NbVW2 (F-43m) by PET-OMAD-S (machine-learned potential) → G_VRH 66.72 GPa, isotropic Young's modulus in the Voigt–Reuss–Hill (VRH) scheme 182.0 GPa, second-order elastic constant C11 324.7 GPa, second-order elastic constant C12 172.1 GPa, second-order elastic constant C44 61.00 GPa, Poisson's ratio from the Hill-averaged bulk and shear moduli 0.364
MgLuNi2P2 (P-3m1, no. 164) by PBEsol → bulk modulus B 110 GPa